Task: estimate the r2SCAN+rVV10 result for MoTe3O9 (P31c).
Answer: magnetic moment 0.00 μB per atom

Task: estimate the Kwant, on bands from HSE06 with spin-orbit coupling result for orthorhombic ordered In0.5Ga0.5As0.5P0.5 (I212121) (donors: 5, acceptors: 5, bias: 0.3).
Answer: tunnelling current at a reverse bias of 0.3 V 4.9 log₁₀ of A/cm², tunnelling resistance at zero bias -4.8 log₁₀ of Ω cm² and peak forward tunnelling current 3.4 log₁₀ of A/cm²

Q: What does DFT (r2SCAN) give for tetragonal Sc4O5F2 (I4cm)?
A: The shear modulus is 66 GPa and the Young's modulus is 172 GPa.

Q: What does r2SCAN+rVV10 give for the (21-30) surface of PF3 (P63mc)?
A: The ionization energy is 7.89 eV.

Q: What does Boltzmann equation in r2SCAN give for scheelite-type YAsO4 (I41/a)?
A: The share of the lattice thermal conductivity that is tunnelling between modes at 300 K by the Boltzmann equation in r2SCAN is 2.60 %, the ratio of the best direction's lattice thermal conductivity to the worst's at 300 K by the Boltzmann equation in r2SCAN is 1.47, the lattice thermal conductivity in its worst direction at 300 K by the Boltzmann equation in r2SCAN is 8.85 W/(m K), the mean width of the phonons, as a share of their frequency, at 300 K by the Boltzmann equation in r2SCAN is 1.06 % and the mean lattice thermal conductivity at 300 K by the Boltzmann equation in r2SCAN is 11.65 W/(m K).

Q: What does HSE06, on the structure from r2SCAN, of the electrons alone, at long wavelengths give for hexagonal Gd2Si3O9 (P63/mcm)?
A: The birefringence is 0.017 and the refractive index is 1.678.

Task: estimate the r2SCAN+rVV10 result for hexagonal VAgS2 (P63/mmc).
Answer: largest atomic moment 0.75 μB, magnetisation 0.00 T and lead of parallel spins over the best other order -17 meV per magnetic atom

Q: What does Slack's formula on r2SCAN's elastic constants give for monoclinic AuLa2NaO6 (P21/c)?
A: The lattice thermal conductivity at 300 K by Slack's formula is 3.1 W/(m K).

Task: estimate the DFT (r2SCAN) result for the (20-23) facet of NiAs-type nickel selenide.
Answer: surface energy 0.69 J/m²

Task: estimate the HSEsol result for trigonal CaLi2Si4S4 (P-3m1).
Answer: magnetic moment 0.00 μB per atom

Q: What does DFT (r2SCAN) give for triclinic Zn8N8H16ClF7 (P1)?
A: The formation energy is -1.01 eV per atom.

Q: What does DFT (r2SCAN) give for hexagonal PdLi2 (P6/mmm)?
A: The formation energy is -0.34 eV per atom.

Task: estimate the DFT (r2SCAN) result for CsCl-type PdCa.
Answer: density 5.66 g/cm³, energy above competing phases 10 meV/atom, cohesive energy 3.76 eV/atom and states at Fermi level 0.32 per eV per atom

Task: estimate the DFT (r2SCAN) result for orthorhombic Hf2CaN3 (Pnma).
Answer: width of the clear window above the lowest plasmon 0.67 eV, width of the hyperbolic range of photon energy 0.00 eV, chroma C* 39, lightness L* 46, redness a* 39 and yellowness b* 3

Task: estimate the r2SCAN+rVV10 result for tetragonal In4CoCu11S16 (P-4m2).
Answer: largest atomic moment 2.08 μB, magnetisation 0.05 T, size of the spin polarisation at Fermi level 1 % and lead of parallel spins over the best other order 21 meV per magnetic atom

Task: estimate the BSE on r2SCAN result for triclinic GaSO3Cl2F (P-1) (element: F).
Answer: depth of the F K edge's first peak under the conduction band by the Bethe-Salpeter equation 3.9 eV and linear dichroism of the F K edge 10.03 Mb

Q: What does r2SCAN+rVV10 give for hexagonal VSi2N4 (P63/mmc)?
A: The formation energy is -1.22 eV per atom.

Q: What does DFT-PBEsol give for the (001) surface of Zr2ReCN (P4/nmm)?
A: The surface energy is 1.39 J/m².

Q: What does Boltzmann equation in r2SCAN give for tetragonal PtSe (P42/mmc) (temperature: 300)?
A: The mean lattice thermal conductivity in r2SCAN at 300 K is 38.0 W/(m K), the lattice thermal conductivity in its worst direction at 300 K by the Boltzmann equation in r2SCAN is 34.42 W/(m K), the ratio of the best direction's lattice thermal conductivity to the worst's at 300 K by the Boltzmann equation in r2SCAN is 1.15, the mean width of the phonons, as a share of their frequency, at 300 K by the Boltzmann equation in r2SCAN is 0.34 % and the share of the lattice thermal conductivity that is tunnelling between modes at 300 K by the Boltzmann equation in r2SCAN is 0.20 %.

Q: What does G₀W₀@PBEsol give for BiCdIn2O6 (R3) (start: PBEsol)?
A: The quasiparticle weight Z at the Fermi level by G0W0 from PBEsol is 0.54, the narrowing of the bands at the Fermi level by G0W0 from PBEsol is -19 % and the occupied bandwidth by G0W0 from PBEsol is 6.86 eV.

Q: What does r2SCAN+rVV10 give for monoclinic In2Sc3Te6 (C2/m)?
A: The density is 5.54 g/cm³, the energy above competing phases is 42 meV/atom, the cohesive energy is 4.06 eV/atom and the states at Fermi level is 0.29 per eV per atom.

Task: estimate the DFT (r2SCAN) result for sulvanite-type copper tantalum telluride.
Answer: formation energy -0.33 eV per atom

Task: estimate the r2SCAN+rVV10 result for Y4Te3Se (P-3m1).
Answer: volume 27.6 Å³ per atom

Q: What does DFT (r2SCAN) give for rhombohedral GaBe8Co (R-3m)?
A: The magnetic moment is 0.00 μB per atom.